DFT results

near-interface Si dangling bond with three O back-bonds at SiO2/Si-strained Si0.75Ge0.25(001), 3.6 Å into the amorphous SiO2 from interface 2, total charge 0, reaction: Si-H + HF → Si-F + H2 by r2SCAN+rVV10 + transition-state theory with a kT/h prefactor (remark: one path at one site in one model; not checked against measurements) => log10 of the zero-point-energy-corrected forward reaction frequency in Hz (s⁻¹) at 125 °C -5.7, log10 of the zero-point-energy-corrected forward reaction frequency in Hz (s⁻¹) at 400 °C 2.1
silicon dangling bond with two Si neighbors and one O neighbor, near the interface between Si(001) and HfSiO4, 0.7 Å into the Si from interface 1, the upper (001) face of Si against HfSiO4, total charge 0, reaction: Si• + H2 → Si-H + H by LC-ωPBE + transition-state theory with a kT/h prefactor (remark: one path at one site in one model; the released atom ends up bonded, not free; the same calculation in HSE06 missed its lab check) => log10 of the zero-point-energy-corrected forward reaction frequency in Hz (s⁻¹) at 125 °C 1.7, log10 of the zero-point-energy-corrected forward reaction frequency in Hz (s⁻¹) at 400 °C 6.5
V_O near the a-HfO2/a-SiO2 interface, 0.3 Å into the amorphous HfO2 from interface 1, total charge 0, reaction: the O vacancy + H2 → 2 H on its cations by HSE06 + transition-state theory with a kT/h prefactor (remark: one path at one site in one model; the H2 is bound to the site; the reactants have a lower arrangement; not checked against measurements) => log10 of the zero-point-energy-corrected forward reaction frequency in Hz (s⁻¹) at 125 °C 11.0, log10 of the zero-point-energy-corrected forward reaction frequency in Hz (s⁻¹) at 400 °C 12.0
Si dangling bond (backed by one Ge, one O and one Si) near the interface of HfO2/SiO2 on Si0.75Ge0.25(001) strained to Si, 0.6 Å into the Si0.75Ge0.25 from interface 1, the upper (001) face of Si0.75Ge0.25 against SiO2, total charge 0, reaction: Si-H → bare Si + H in a nearby bond by r2SCAN + transition-state theory with a kT/h prefactor (remark: one path at one site in one model; the same calculation in HSE06 missed its lab check) => log10 of the zero-point-energy-corrected forward reaction frequency in Hz (s⁻¹) at 125 °C -25.6, log10 of the zero-point-energy-corrected forward reaction frequency in Hz (s⁻¹) at 400 °C -9.6, decadic logarithm of the ZPVE-corrected rate constant of the reverse reaction in s⁻¹ at 125 °C 3.2, decadic logarithm of the ZPVE-corrected rate constant of the reverse reaction in s⁻¹ at 400 °C 7.4
regular Si-O bond near the interface of nitrided SiO2 on 4H-SiC(11-20), 0.7 Å into the amorphous SiO2 from interface 1, total charge 0, reaction: Si-O + H2O → Si-OH + H-O by HISS + transition-state theory with a kT/h prefactor (remark: one path at one site in one model; may include a change elsewhere in the stack; not checked against measurements) => log10 of the zero-point-energy-corrected forward reaction frequency in Hz (s⁻¹) at 125 °C -4.0, log10 of the zero-point-energy-corrected forward reaction frequency in Hz (s⁻¹) at 400 °C 3.1, decadic logarithm of the ZPVE-corrected rate constant of the reverse reaction in s⁻¹ at 125 °C 10.4, decadic logarithm of the ZPVE-corrected rate constant of the reverse reaction in s⁻¹ at 400 °C 11.6
Si dangling bond (backed by one Ge, one O and one Si) near the interface of HfO2/SiO2 on Si0.5Ge0.5(001) strained to Si, 0.7 Å into the Si0.5Ge0.5 from interface 1, the upper (001) face of Si0.5Ge0.5 against SiO2, total charge 0, reaction: Si• + H2O → Si-OH + H by r2SCAN + transition-state theory with a kT/h prefactor (remark: one path at one site in one model; the released atom ends up bonded, not free; not checked against measurements) => log10 of the zero-point-energy-corrected forward reaction frequency in Hz (s⁻¹) at 125 °C -11.7, log10 of the zero-point-energy-corrected forward reaction frequency in Hz (s⁻¹) at 400 °C -1.4
silicon dangling bond with two Si neighbors and one O neighbor, near the interface between Si(001) and SiO2, 1.2 Å into the Si from interface 1, total charge 0, reaction: Si• + H2 → Si-H + H by HSE06 + transition-state theory with a kT/h prefactor (remark: one path at one site in one model; the released atom ends up bonded, not free; this method missed its lab check) => log10 of the zero-point-energy-corrected forward reaction frequency in Hz (s⁻¹) at 125 °C 3.8, log10 of the zero-point-energy-corrected forward reaction frequency in Hz (s⁻¹) at 400 °C 7.7, decadic logarithm of the ZPVE-corrected rate constant of the reverse reaction in s⁻¹ at 125 °C -0.6, decadic logarithm of the ZPVE-corrected rate constant of the reverse reaction in s⁻¹ at 400 °C 5.1
Si4O5N2 on Si(001), Si dangling bond (backed by three Si, a centre of the Pb family) near the interface, 0.9 Å into the Si from interface 1, total charge 0, reaction: Si-H + HF → Si-F + H2 by RPBE + transition-state theory with a kT/h prefactor (remark: one path at one site in one model; the reactants have a lower arrangement; not checked against measurements) => log10 of the zero-point-energy-corrected forward reaction frequency in Hz (s⁻¹) at 125 °C 0.3, log10 of the zero-point-energy-corrected forward reaction frequency in Hz (s⁻¹) at 400 °C 5.7
a regular Al-O bond near the interface of Al2O3 on GaN(0001), 1.6 Å into the amorphous Al2O3 from interface 1, the Ga face, (0001), of GaN against Al2O3, total charge 0, reaction: among the atoms of Al-O + H2, a step that breaks Ga-O, O-Al and H-H and forms Ga-H and O-H by RPBE + transition-state theory with a kT/h prefactor (remark: one path at one site in one model; a more direct path may be much lower; not checked against measurements) => log10 of the zero-point-energy-corrected forward reaction frequency in Hz (s⁻¹) at 125 °C 2.0, log10 of the zero-point-energy-corrected forward reaction frequency in Hz (s⁻¹) at 400 °C 6.7, decadic logarithm of the ZPVE-corrected rate constant of the reverse reaction in s⁻¹ at 125 °C 9.7, decadic logarithm of the ZPVE-corrected rate constant of the reverse reaction in s⁻¹ at 400 °C 11.2
a regular Ge-Ge bond near the interface of nitrided GeO2 on Ge(001), 1.1 Å into the Ge from interface 2, total charge 0, reaction: among the atoms of Ge-Ge + HF, a step that breaks Ge-Ge and F-H and forms Ge-H, Ge-H and Ge-F by HSE06 + transition-state theory with a kT/h prefactor (remark: one path at one site in one model; a more direct path may be much lower; not checked against measurements) => log10 of the zero-point-energy-corrected forward reaction frequency in Hz (s⁻¹) at 125 °C -9.4, log10 of the zero-point-energy-corrected forward reaction frequency in Hz (s⁻¹) at 400 °C 0.0, decadic logarithm of the ZPVE-corrected rate constant of the reverse reaction in s⁻¹ at 125 °C -0.8, decadic logarithm of the ZPVE-corrected rate constant of the reverse reaction in s⁻¹ at 400 °C 5.1
a Si dangling bond (backed by three Si) near the interface of HfO2 on Si(001), 0.7 Å into the Si from interface 2, the lower (001) face of Si against HfO2, total charge +1, reaction: Si-H + H on an anion → bare Si + H2 by r2SCAN + transition-state theory with a kT/h prefactor (remark: one path at one site in one model; may include a change elsewhere in the stack; the same calculation in HSE06 missed its lab check) => log10 of the zero-point-energy-corrected forward reaction frequency in Hz (s⁻¹) at 125 °C -8.0, log10 of the zero-point-energy-corrected forward reaction frequency in Hz (s⁻¹) at 400 °C 0.8
O vacancy near the a-Al2O3/c-In2O3(001) (bixbyite) interface, 0.1 Å into the bixbyite In2O3 from interface 2, total charge 0, reaction: the O vacancy + H2 → 2 H on its cations by r2SCAN + transition-state theory with a kT/h prefactor (remark: one path at one site in one model; may include a change elsewhere in the stack; more than one step, with one saddle converged; not checked against measurements) => log10 of the zero-point-energy-corrected forward reaction frequency in Hz (s⁻¹) at 125 °C 3.4, log10 of the zero-point-energy-corrected forward reaction frequency in Hz (s⁻¹) at 400 °C 7.5, decadic logarithm of the ZPVE-corrected rate constant of the reverse reaction in s⁻¹ at 125 °C -7.0, decadic logarithm of the ZPVE-corrected rate constant of the reverse reaction in s⁻¹ at 400 °C 1.4
silicon dangling bond with two Si neighbors and one O neighbor, near the interface between Si(001) and Al2O3, 0.6 Å into the Si from interface 1, the upper (001) face of Si against Al2O3, total charge 0, reaction: Si-H + H2O → Si-OH + H2 by RPBE + transition-state theory with a kT/h prefactor (remark: one path at one site in one model; not checked against measurements) => log10 of the zero-point-energy-corrected forward reaction frequency in Hz (s⁻¹) at 125 °C -1.5, log10 of the zero-point-energy-corrected forward reaction frequency in Hz (s⁻¹) at 400 °C 4.6, decadic logarithm of the ZPVE-corrected rate constant of the reverse reaction in s⁻¹ at 125 °C -3.0, decadic logarithm of the ZPVE-corrected rate constant of the reverse reaction in s⁻¹ at 400 °C 3.8
a Ga dangling bond (backed by two As and one O) near the interface of Al2O3 on Ga-terminated GaAs(001), 0.5 Å into the GaAs from interface 2, the lower cation-terminated (001) face of GaAs against Al2O3, total charge +1, reaction: Ga-H + H on an anion → bare Ga + H2 by HSE06 + transition-state theory with a kT/h prefactor (remark: one path at one site in one model; not checked against measurements) => log10 of the zero-point-energy-corrected forward reaction frequency in Hz (s⁻¹) at 125 °C 3.4, log10 of the zero-point-energy-corrected forward reaction frequency in Hz (s⁻¹) at 400 °C 7.5, decadic logarithm of the ZPVE-corrected rate constant of the reverse reaction in s⁻¹ at 125 °C 9.4, decadic logarithm of the ZPVE-corrected rate constant of the reverse reaction in s⁻¹ at 400 °C 11.1
V_O near the a-Al2O3/a-In3GaZn2O8 interface, 1.3 Å into the amorphous Al2O3 from interface 1, total charge +1, reaction: H in the O vacancy → the vacancy + H on a nearby anion by HISS + transition-state theory with a kT/h prefactor (remark: one path at one site in one model; an end point may not be fully relaxed; the reactants have a lower arrangement; not checked against measurements) => log10 of the zero-point-energy-corrected forward reaction frequency in Hz (s⁻¹) at 125 °C -7.4, log10 of the zero-point-energy-corrected forward reaction frequency in Hz (s⁻¹) at 400 °C 1.1